Calculated properties

| Compound | Symmetry | Case | Method | Remark | Formation enthalpy [eV/atom] | experimental value |
|---|---|---|---|---|---|---|
| TiCo2CuGa2 | #38 | - | PBEsol | - | -0.32 | - |
| HfCoB3 | #63 | - | HSE06 | doubtful: it includes the strain energy of another functional's geometry | -0.59 | - |
| A15 V3Sn | - | - | PBEsol | - | -0.11 | formation enthalpy -66.9 kJ/mol (cubic, 298 K) |
| Cr3Mo3Ge2 | #155 | 1/1 SL | SevenNet-0 (machine-learned potential) | - | -0.19 | - |
| SrAgIn2Sn | I4mm | - | PBEsol | - | -0.40 | - |
| ordered Ba0.5Ca0.5Ag2 | #51 | 2/2 SL | PBEsol | - | -0.21 | - |
| V2Rh | C2/m | - | TM | doubtful: it includes the strain energy of another functional's geometry | -0.26 | - |
| Ba2Pt2InSnGe4 | P4mm | 2 + 2 superlattice | PET-MAD-S 1.6 (machine-learned potential) | - | -0.67 | - |
| Cu2CrSbTe4 | #166 | 2/2 SL | LDA | doubtful: it includes the strain energy of another functional's geometry | 0.40 | - |
| RuAl2 | Pnma | - | revTPSS | doubtful: it includes the strain energy of another functional's geometry | -0.60 | - |
| ordered K0.5Na0.5CuTe0.5Se0.5 | #156 | 1/1 SL | HSE06 | - | -0.75 | - |
| Ru3As2 | #164 | - | MS-PBEl | doubtful: it includes the strain energy of another functional's geometry | -0.12 | - |
| Ba2CuAgSb2 | #164 | 2/2 SL | PET-OMat-S (machine-learned potential) | - | -0.71 | - |
| cubic lanthanum aluminum oxide | #221 | - | SevenNet-l3i5 (machine-learned potential) | - | -3.31 | LaAlO3 (perovskite, R-3c): formation enthalpy -1801.6 kJ/mol (298 K) |
| RuWO4 | P-421m | 2 + 2 superlattice | r2SCAN | - | -1.79 | - |
| TaNbCr2C2 | P3m1 | - | LDA | doubtful: it includes the strain energy of another functional's geometry | -0.27 | - |
| SnMoO4 | I41md | - | BEEF-vdW | doubtful: it includes the strain energy of another functional's geometry | -1.71 | - |
| In2H2SeS | #2 | 2/2 SL | rev-vdW-DF2 | - | -0.34 | - |
| ordered Mo0.5W0.5O3 | #143 | 1/1 SL | PBEsol | - | -2.03 | - |
| CoPtNi | #187 | - | MACE-MPA-0 (machine-learned potential) | - | -0.01 | - |
| LaCoSi3 | #107 | - | PBEsol | - | -0.77 | - |
| Nb2Ru4TiAl | P4/mmm | 1 + 1 superlattice | PBEsol | - | -0.54 | - |
| Li4ReWS6 | #148 | 1/1 SL | LDA | doubtful: it includes the strain energy of another functional's geometry | -0.93 | - |
| ordered Zr0.5Ti0.5S | #51 | 1/1 SL | PET-MAD-S 1.6 (machine-learned potential) | - | -1.68 | - |
| BAl2PSb2 | #44 | - | PET-OMat-S (machine-learned potential) | - | 0.07 | - |
| HfVRuNi | #99 | - | RPA@r2SCAN | - | -0.31 | - |
| ordered RbCuS0.5Se0.5 | #38 | - | PBEsol | - | -0.70 | - |
| ZnGa2S4 (zinc thiogallate) | #111 | - | LDA | doubtful: it includes the strain energy of another functional's geometry | -0.81 | - |
| In2AlPBi2 | #119 | - | r2SCAN+D4 | doubtful: it includes the strain energy of another functional's geometry | -0.08 | - |
| Bi2O3 | P-3m1 | - | SevenNet-0 (machine-learned potential) | - | -1.20 | Bi2O3 (monoclinic, P21/c): formation enthalpy -574 kJ/mol (298 K) |
| Ag2SnAsSe4 | #1 | - | PET-OMAD-S (machine-learned potential) | - | -0.17 | - |
| ordered AlSe0.5S0.5 | #65 | 3/3 SL | HSE06 | - | -0.71 | - |